With r2SCAN, we obtain for Cu₂Ca₃O₄Cl₂ [No. 139] a net magnetic moment of 0.00 μB/atom. With r2SCAN+U+rVV10, we obtain for Fe₃Cl₇ [No. 1] a net magnetic moment of 0.00 μB/atom. With r2SCAN, we obtain for Co₈NaS₈ [No. 225] a net magnetic moment of 0.06 μB/atom. Calculations on Li2ZnSi [P63/mmc] with r2SCAN yield a net magnetic moment of 0.00 μB/atom. With r2SCAN, we obtain for AuMoTi₂ [No. 225] a net magnetic moment of 0.00 μB/atom. With PBE, we obtain for Ce3Si5P [P-62m] a net magnetic moment of 0.00 μB/atom. With r2SCAN, we obtain for Cu3Ru4O12 [P-1] (remark: the magnetic order is undecided) a net magnetic moment of 0.00 μB/atom. Calculations on PtHgF₆ [No. 148] with r2SCAN yield a net magnetic moment of 0.00 μB/atom. With r2SCAN, we obtain for Co₂KO₄ [No. 12] (remark: the magnetic order is undecided) a net magnetic moment of 0.14 μB/atom. Calculations on Ni(OH)₃·H₂O [No. 7] with r2SCAN+U+rVV10 yield a net magnetic moment of 0.10 μB/atom. Calculations on GdPtSi2 [Immm] with r2SCAN yield a net magnetic moment of 0.00 μB/atom. With r2SCAN+U, we obtain for MgCoMnF6 [Pnc2] a net magnetic moment of 0.00 μB/atom.